[r²SCAN] Y2TcAl3 (P63/mmc): B_0 = 101 GPa